DFT results

r2SCAN on r2SCAN+rVV10 geometries predicts that an F atom (bonded to Al of the surface) of reacted CF (split into C (on Al and Ni) and F (on Al)) on bare NiAl(110) (coverage 1.08 per nm²) (remark: other products may be lower) has a Bader charge of F (ground state) of -0.87 e, a Bader charge of F (with the core hole, counting its charge) of -0.06 e and an adsorbate's gain of Bader electrons with the core hole (which overstates the charge transfer) of 0.30.
scalar-relativistic MP2 predicts that an isolated neutral Zr–Ba atom pair (lowest electronic state found, head-on collision, vs. center-of-mass energy) (remark: not checked against measurements) has a distance of closest approach (at 1000 eV) of 0.710 Å and a distance of closest approach (at 3000 eV) of 0.507 Å.
r2SCAN on r2SCAN+rVV10 geometries gives one triplet O2 molecule in Si<sub>22</sub>C<sub>22</sub>O<sub>33</sub>H<sub>66</sub> supercell representing low-k OSG (SiCOH) with one terminal methyl per Si (at the bottleneck in one periodic cell, closest contact 2.47 Å between O of the gas and H of the glass, opening centred 1.5 Å from the nearest atom of the undisturbed structure) (remark: not checked against measurements; the glass is a bond-switching model; the search can miss sites where the gas takes an electron or reacts; the gas only turns or shifts at the saddle; the top is approximate, as no saddle converged) a barrier to permeation (highest point of the easiest path through the glass, relative to the free gas) of 0.25 eV and a barrier to diffusion (highest point of the easiest path through the glass, relative to the lowest site) of 0.32 eV.
r2SCAN gives an O atom (neighbours Ga at 1.81 Å (which has 4 O), In at 2.04 Å (4 O), Zn at 2.40 Å (5 O); 3.43 Å from the defect) at an O vacancy (charge 0; the missing O was bonded to 1 In and 2 Zn; nearest metals In at 2.0 Å, Zn at 2.2 Å, Zn at 2.6 Å, Ga at 3.1 Å and Ga at 3.3 Å) in amorphous InGaZnO<sub>4</sub> with a low mass density of 4.75 g cm⁻³ (remark: such values missed their lab check; a learned potential made the glass; includes a lasting rearrangement of the glass) a quadrupole coupling C_Q of ¹⁷O of 4.71 MHz and a field-gradient asymmetry η of 0.88.
HSE06 gives the Pt<sub>Si</sub>-C<sub>Si</sub> complex in diamond cubic elemental silicon in Fd-3m (charge -1, spin 1/2, about Cs symmetry, nucleus: Si with 3 Si at 2.37 Å and 1 Pt at 2.40 Å, 2.4 Å from the atom with the most spin) (remark: rough, as it's sensitive to the k-mesh; the isotropic part lacks core polarization) an isotropic ²⁹Si hyperfine coupling a of -202 MHz and an axial ²⁹Si hyperfine coupling b (A∥ = a + 2b) of -19.2 MHz.
LC-ωPBE-D3(BJ)/SMD//B3LYP-D4 predicts that Si–O bond cleavage in Si(OH)<sub>3</sub>-OPO(OH)<sub>2</sub> (a cluster model of phosphosilicate glass) by HF<sub>2</sub>⁻ in aqueous solution (3 extra explicit H2O, [etchant] = 1 M, associative pathway) (remark: this method missed its lab check) has a Gibbs energy of the reactant complex relative to the separated reactants (25 °C) of -24.8 kJ/mol, a Gibbs energy of the first transition state relative to the separated reactants (Si-F forms and 2 H transfers, 25 °C) of 6.0 kJ/mol, a Gibbs energy of the intermediate relative to the separated reactants (adduct, 25 °C) of -31.1 kJ/mol, a Gibbs energy of the second transition state relative to the separated reactants (Si-O breaks, 25 °C) of -6.2 kJ/mol and a Gibbs energy of the product complex relative to the separated reactants (25 °C) of -27.8 kJ/mol.
rev-vdW-DF2 gives the band of the rock of CH3 bonded to Si (the highest in wavenumber of 3 such; 3 modes per cell) at the reacting site after the step O-H* + SiMe3Cl → O-SiMe3* + HCl on hydroxyl-terminated monoclinic HfO<sub>2</sub>(-111) with 2.3 terminal and 2.3 bridged OH per nm² (1.3 nm² per periodic cell) (remark: not checked against measurements; the product may have lower forms) an infrared intensity (per cell, field normal to the surface) of 11 km/mol.
r2SCAN predicts that the Σ9 (114)[1-10] symmetric tilt grain boundary in bcc W (pulled along its normal at 0 K with the lateral lattice held, 34-site bicrystal 4.5 Å across at its narrowest with boundaries 13 Å apart, 520 eV cutoff, strain counted from the clean bicrystal's length) has a distance between the W-W neighbours that the load stretches most (at 0% strain) of 3.18 Å and a radius of the largest void, to the nearest nucleus (at 0% strain) of 2.2 Å.
HSE06 on r2SCAN+rVV10 geometries predicts that the tetragonal (P42/nmc) phase of Hf<sub>0.5</sub>Zr<sub>0.5</sub>O<sub>2</sub> doped with Sr on 9.38% of cation sites, with 4.69% of the O sites vacant for charge compensation (no applied stress, one SQS realization with cell contents Zr<sub>15</sub>Hf<sub>14</sub>Sr<sub>3</sub>O<sub>61</sub>) (remark: not checked against measurements; the tetragonal cell is distorted, and is tetragonal only on average; nearer to cubic than to tetragonal) has a calculated band gap (counting any defect levels) of 5.45 eV.
HSE06 ΔSCF on r2SCAN+rVV10 geometries gives a C atom (in C2F3O2; bonded to 2 O and C) of the adsorbed product of the step OH* + CF3COOH → O2CCF3* + H2O on (101) surface of α-cristobalite SiO<sub>2</sub> with a single-silanol density of 4.9 nm⁻² (adsorbed at an areal density of 0.61/nm²) (remark: not checked against measurements; the product may have lower forms; less sure, as electrons probably drifted into a level that the hole pulls down) a core-level C 1s binding-energy shift (relative to C bonded to 2 O and C in gaseous CF3COOH) of -0.73 eV.
harmonic transition-state theory on r2SCAN+rVV10//rev-vdW-DF2 predicts that cyclo[CH(SiI<sub>2</sub>)CHCHCHCH]* → cyclo[CH(SiI)CHCHCHCH]* + I* on the Si-terminated (110) surface of Mo<sub>3</sub>Si (remark: the same calculation in rev-vdW-DF2 missed its lab check on barriers) has a log10 of the forward rate constant in s⁻¹ (200 °C) of 9.1, a log10 of the forward rate constant in s⁻¹ (300 °C) of 9.7, a log10 of the forward rate constant in s⁻¹ (400 °C) of 10.1 and a log10 of the backward rate constant in s⁻¹ (300 °C, per site at unit coverages) of 10.7.
optB88-vdW//r2SCAN+rVV10 predicts that the reaction N-H* + Hf(NEtMe)4 → N-Hf(NEtMe)3* + HNEtMe (Hf(NEtMe)4 = tetrakis(ethylmethylamido)hafnium) at a full inhibitor layer of acetic acid (bound by AcOH + NH2* → C2H3O2* + NH3; 4.3 per nm²), less one molecule per cell, on amorphous Si3N4 with 4.3 NH2 and 4.3 NH per nm² (1.16 nm² cell) (remark: not checked against measurements; its edge-sharing tetrahedra may be unusually reactive; one patch of a glass that a learned potential made; the slab has a lower form) has a transition-state energy (relative to the separated reactants) of -0.18 eV, a shift of the transition-state energy by the inhibitor (inhibited less uninhibited surface, each at its best site) of 0.77 eV, a reaction energy (from the separated reactants to the adsorbed products) of -0.29 eV and a reaction energy (from the separated reactants to the separated products) of -0.06 eV.